Simulation summary

* Na2Mg2SbAs (#49), superlattice period 2 + 2: PET-MAD-S 1.6 (machine-learned potential) shear modulus (Hill average) 17.56 GPa, Young's modulus (Hill average) 44.09 GPa, Poisson's ratio (Hill average) 0.256, longitudinal speed of sound in a polycrystal 4.068 km/s, transverse speed of sound in a polycrystal 2.331 km/s, elastic Debye temperature 263.9 K
* B2NAs (#160): DFT (PBE) density 4.620 g/cm³, mean distance to the nearest neighbour 1.726 Å, lattice constant a 3.033 Å, lattice constant c 14.96 Å, mean distance from As to its 4 nearest neighbours 1.979 Å
* SiSSe, sheet, two layers, turned 180°, Se over Se: PBE+D3(BJ) binding energy of the two layers 0.346 J/m²
* InGaSe2, free-standing 2D crystal, bilayer, parallel stacking, Se over Se: DFT-LDA binding energy of the two layers 0.071 J/m²
* Cd4MgZnN4 (#123), superlattice period 1 + 1: SevenNet-l3i5 (machine-learned potential) volume 15.5 Å³ per atom
* Zn4S2SeTe (#6): HSE06@PBE computed band gap 1.71 eV
* Fe2Co2NiPd (#156), superlattice period 1 + 1: PET-OMat-S (machine-learned potential) volume 11.8 Å³ per atom
* Si6GeCSn4 (#115), superlattice period 1 + 1: PET-OMAD-S (machine-learned potential) volume 22.4 Å³ per atom